| formula | space group | system | functional | remark | result |
|---|---|---|---|---|---|
| BaWTeO<sub>5</sub>F<sub>2</sub> | P2<sub>1</sub>/c | F-site S, Wyckoff position 4e at (0.0, 0.67, 0.97) | r²SCAN with HSE06 band edges | further charges may be stable | zero-phonon line for electron capture in charge state 0 2.32 eV; Franck–Condon relaxation energy on electron trapping by the 0 charge state 0.97 eV; average phonon energy for electron capture in charge state 0 54 meV; lower bound on the Huang–Rhys factor S for electron capture in charge state 0 17.8; classical nonradiative multiphonon (NMP) barrier for electron capture in charge state 0 0.48 eV; luminescence peak if a centre of charge 0 captures an electron radiatively 1.36 eV |
| AgIn<sub>0.9</sub>Al<sub>0.1</sub>O<sub>2</sub> | R-3m | random mixed crystal | r2SCAN | - | avg. NN spacing (In–O) 2.18 Å; avg. NN spacing (Al–O) 1.96 Å |
| V<sub>2</sub>IrB<sub>2</sub> | Pnnm | neutral vanadium vacancy, Wyckoff site 4g, x = 0.32, y = 0.87, z = 0, vanadium-rich environment | r2SCAN | - | formation energy E<sub>f</sub> 3.0 eV |
| TiVO<sub>4</sub> | C2/m | (001) face, top layer O, then O and Ti, from the bulk band edges | HSE06 | - | IP 7.0 eV |
| Cd<sub>2</sub>ZnTe<sub>2</sub>Se | Cmc2<sub>1</sub> | Zn-site Al | HSE06 | - | trap level E<sub>t</sub> − E<sub>v</sub> (0/+1) 1.73 eV; trap depth E<sub>c</sub> − E<sub>t</sub> (0/+1) 0.01 eV |
| Ni0.333Cu0.667Nb2O6 | Pbcn | random alloy | r²SCAN+U | - | site-averaged size of the atomic-sphere spin moment on copper 0.70 μ_B; site-averaged size of the atomic-sphere spin moment on nickel 1.70 μ_B |
| Ir<sub>4</sub>Ge<sub>5</sub> | P-4c2 | Ge vacancy, 8j site at (0.2, 0.34, 0.44), most favorable growth conditions for the defect | r²SCAN with HSE06 band edges | further charges may be stable; The perfect crystal gains by a distortion that a defect or a carrier set off in another calculation, so it is probably unstable at 0 K, and these numbers are for the undistorted form | E<sub>f</sub>(q = -4, E<sub>F</sub> = E<sub>VBM</sub>) 2.02 eV |
| wurtzite GaN | P63mc | As on N's site next to B on Ga's site | HSE06 | - | total magnetic moment in charge state +2 0 μ_B; total magnetic moment in charge state +1 1 μ_B; total magnetic moment in charge state 0 0 μ_B |
| rock-salt cesium hydride | - | (100) face, top layer CsH, then CsH, from the bulk band edges | r²SCAN+rVV10 | - | IP 3.4 eV |
| Ca4LaO(BO3)3 | Cm | Ca vacancy, site 4b at 0.13 0.32 0.34 | r²SCAN with HSE06 band edges | further charges may be stable | zero-phonon line for electron capture in charge state -1 3.98 eV; Franck–Condon relaxation energy on electron trapping by the -1 charge state 1.14 eV; average phonon energy for electron capture in charge state -1 88 meV; lower bound on the Huang–Rhys factor S for electron capture in charge state -1 13.0; classical nonradiative multiphonon (NMP) barrier for electron capture in charge state -1 1.76 eV; luminescence peak if a centre of charge -1 captures an electron radiatively 2.84 eV |
| ScSiSe3 | R-3 | F on Se's site, in the growth that favours it most | r²SCAN+rVV10 with HSE06 band edges | - | E<sub>f</sub>(q = +1, E<sub>F</sub> = E<sub>VBM</sub>) 0.32 eV |
| Ag<sub>3</sub>Sn<sub>2</sub>Ge<sub>3</sub>P<sub>6</sub> | I-43m | (110) face, top layer half a plane of Ag, then Ge<sub>2</sub>P<sub>3</sub> and, on the other side, top layer half a plane of Ag, then Ag<sub>2</sub>Sn<sub>2</sub>P<sub>2</sub> | r2SCAN | - | mean E<sub>surf</sub> 0.82 J m-2; average tensile surface stress (τ<sub>11</sub> + τ<sub>22</sub>)/2 0.9 N/m |